Within r2SCAN + Landauer transport, about 10 Å of melt-quenched W$_2$N sandwiched between fcc Rh(111) contacts (mean of 3 small samples, listed from the bottom up, close-packed rows parallel, the two leads aligned) (remark: this method missed its lab check on sharp joins of pure metals; a learned potential made the glass; it has moments that may be an artifact) is found to have a Sharvin-corrected specific resistance of 2.80 fΩ m².
Within PBEsol + Landauer transport, the N-terminated rock-salt TaN(111) / CsCl-type RuAl(110) junction (layers listed bottom to top, 12:8 commensurate supercell, up to 2.2% strain, close-packed directions misaligned by 8° between successive crystals) (remark: the same calculation in r2SCAN missed its lab check on sharp joins of pure metals; an idealized interface; a layer is distorted or partly rebuilt; this functional has a lower form) is found to have a Sharvin-corrected specific resistance of 8.33 fΩ m², an average electron reflection probability R from the lower TaN side of 93.4 %, a mean electron reflection probability for incidence from the upper RuAl of 91.9 % and a Landauer–Büttiker conductance per unit area of 0.1112 ×10¹⁵ S/m².
Within PBEsol + Landauer transport, CsCl-structured RuAl(110) on both sides of 12.7 N atoms per square nanometre (stack given from the bottom upwards, close-packed rows aligned) (remark: the same calculation in r2SCAN missed its lab check on sharp joins of pure metals; an idealized interface; its magnetic state is unsure; a lower structure may exist) is found to have a Sharvin-corrected specific resistance of 2.87 fΩ m², a mean electron reflection probability of 79.7 % and a Landauer–Büttiker conductance per unit area of 0.2776 ×10¹⁵ S/m².
the C40 VSi2(0001) / 4 atomic planes of hcp Ru(0001) / C40 VSi2(0001) junction (bottom-up, matched 1:3:1 in-plane cells, ≤ 2.2% lattice strain, aligned close-packed directions) was studied in LAK + Landauer transport (remark: the same calculation in r2SCAN missed its lab check on sharp joins of pure metals; an idealized interface), where its Sharvin-corrected specific resistance equals 4.21 fΩ m² and its Landauer–Büttiker conductance per unit area equals 0.1441 ×10¹⁵ S/m².
Within LDA + Landauer transport, the TaN (22$\bar{4}$5) twin boundary (WC type) (remark: the same calculation in r2SCAN missed its lab check on pure metals' clean boundaries; a lower structure may exist; sensitive to the cell, as the crystal has few channels; its magnetic state is unsure) is found to have a Sharvin-corrected specific resistance of 59.3 fΩ m², a mean electron reflection probability of 69.9 % and a Landauer–Büttiker conductance per unit area of 0.01180 ×10¹⁵ S/m².
the (21$\bar{3}$4) boundary between twin-related grains of close-packed hexagonal Hf was studied in PBEsol + spin-orbit coupling + Landauer transport (remark: the same calculation in r2SCAN missed its lab check), where its Sharvin-corrected specific resistance equals 2.03 fΩ m², its mean electron reflection probability equals 52.4 % and its Landauer–Büttiker conductance per unit area equals 0.2585 ×10¹⁵ S/m².